First-principles data

Within DFT-r2SCAN, ZrB<sub>2</sub> in Pm-3m, No. 221 is found to have a net magnetization of 0.00 μB per atom.